DFT results

Within r2SCAN+rVV10, Pd3Cs2S4 (Fmmm, #69) is found to have an average atomic basin volume of cesium from Bader analysis of 35.5 Å3, an average atomic basin volume of palladium from Bader analysis of 18.9 Å3 and an average atomic basin volume of sulfur from Bader analysis of 26.4 Å3.
Within r2SCAN meta-GGA, MnPd3Zn (Cmcm) is found to have an unsigned quadrupole coupling constant (QCC) of Zn of 3.27 MHz and a highest Zn NQR frequency of 0.968 MHz.
Within r2SCAN meta-GGA, VScN2 (P63/mmc, #194) is found to have an average atomic basin volume of scandium from Bader analysis of 8.1 Å3, an average atomic basin volume of vanadium from Bader analysis of 8.4 Å3 and an average atomic basin volume of nitrogen from Bader analysis of 11.1 Å3.
Within r2SCAN meta-GGA, SnAlAg3 (P21/m, #11) is found to have a Vzz at the Al nucleus of 1.97 ×10²¹ V/m², a ηQ(Al) of 0.98, an unsigned quadrupole coupling constant (QCC) of Al of 6.99 MHz, a highest Al NQR frequency of 1.86 MHz, a Vzz at the Sn nucleus of -8.04 ×10²¹ V/m² and a ηQ(Sn) of 0.73.
Li2Cr2H3P4O16 (P1, #1) was studied in r2SCAN+U, where its nearest-neighbour bond length d(H–O) equals 0.98 Å, its nearest-neighbour bond length d(P–O) equals 1.51 Å, its nearest-neighbour bond length d(Cr–O) equals 1.90 Å and its nearest-neighbour bond length d(Li–O) equals 1.91 Å.
C4H5N2SCl (Cmcm, #63) was studied in r2SCAN+rVV10 shifted to the HSE06 gap, where its RI at 589 nm (along a) equals 1.91, its refractive index for 589 nm light polarised parallel to the b-axis equals 2.17 and its refractive index along the c axis at 589 nm equals 1.58.
Al2AgIr2MnTi2 (P-4m2, #115) was studied in r2SCAN meta-GGA, where its average Ti Bader charge equals 1.47 e, its average Mn Bader charge equals -0.47 e, its average Ir Bader charge equals -2.74 e, its average Ag Bader charge equals -0.75 e and its average Al Bader charge equals 1.87 e.
AlAuCaSr (Amm2, #38) was studied in r2SCAN meta-GGA, where its compression modulus equals 34 GPa.